First-principles data

PET-MAD-S 1.6+D3(BJ) (machine-learned potential) run on YInGa4N6 (Cm), +2.4% biaxial strain in the (010) plane finished: energy relative to the unstrained structure = 13.09 meV atom⁻¹, average in-plane normal stress (+ tensile, − compressive) = 6.783 GPa